Simulation summary

[r2SCAN on r2SCAN+rVV10 geometries] bare Co(0001), Ge atom (in GeH3; bonded to 3 H, and to 3 Co of the surface) of the adsorbed product of the step GeH4 → GeH3* + H*, coverage 1.19 per nm² (remark: the product may have lower forms): ground-state q_Bader(Ge) = 0.75 e, final-state partial charge on Ge from Bader analysis, including the charge of the core hole = 0.56 e, gain in QTAIM electron population of the adsorbate due to the core hole (exaggerates the charge transfer) = 0.89